DFT results

CuIrRu(110) slab (P4/nmm), film 7.6 angstroms in thickness; HSE06 hybrid DFT (remark: doubtful: it includes the strain energy of another functional's geometry); surface energy: 2.81 J/m²
Ag₅Zr(110) slab (C2/m), film 11.0 angstroms in thickness; EAM (force field); surface energy: 1.30 J/m²
AlGa₂P₃(010) slab (Cc), film 11.6 angstroms in thickness; DFT-LDA (remark: doubtful: it includes the strain energy of another functional's geometry); surface energy: 1.08 J/m²
BiCs₂F₆(111) slab (Fm-3m), film 5.4 angstroms in thickness; DFT (PBEsol); surface energy: 0.06 J/m²
Pd₄ScSn₂Y(11-20) slab (R-3m), film 9.3 angstroms in thickness; r2SCAN meta-GGA; surface energy: 1.18 J/m²
Ag₂La₆Zn(10-10) slab (P-3m1), film 14.1 angstroms in thickness; PET-MAD-S 1.6 (machine-learned potential); surface energy: 0.79 J/m²
Al₈Cu(110) slab (I4/mmm), film 11.9 angstroms in thickness; EAM (force field); surface energy: 0.97 J/m²
Ir₇Rh₂(11-20) slab (P-31m), film 7.0 angstroms in thickness; HSE06 hybrid DFT (remark: doubtful: it includes the strain energy of another functional's geometry); surface energy: 3.11 J/m²
AlRu₄Ta₂Ti(110) slab (P4/mmm), film 8.7 angstroms in thickness; r2SCAN meta-GGA; surface energy: 2.47 J/m²
CNTaW(11-20) slab (P-6m2), film 7.3 angstroms in thickness; r²SCAN+SOC (remark: doubtful: it includes the strain energy of another functional's geometry); surface energy: 3.34 J/m²
Ba₃O₂(110) slab (I4₁md), film 10.9 angstroms in thickness; HSE06 hybrid DFT (remark: doubtful: it includes the strain energy of another functional's geometry); surface energy: 0.22 J/m²
Hg₂S₃Zn(010) slab (Cmc2₁), film 7.0 angstroms in thickness; SevenNet-l3i5 (machine-learned potential); surface energy: 0.19 J/m²
OSc₂(11-20) slab (P-3m1), film 4.8 angstroms in thickness; PET-MAD-S 1.6 (machine-learned potential); surface energy: 1.24 J/m²
Co₆Cu(001) slab (C2/m), film 22.0 angstroms in thickness; DFT (PBEsol); surface energy: 3.02 J/m²
Bi₂ClS₄Sc(010) slab (C2/m), film 9.8 angstroms in thickness; PET-OMat-S (machine-learned potential); surface energy: 0.54 J/m²
C₂GaGeV₄(11-20) slab (P-6m2), film 5.9 angstroms in thickness; HSE06 hybrid DFT (remark: doubtful: it includes the strain energy of another functional's geometry); surface energy: 2.69 J/m²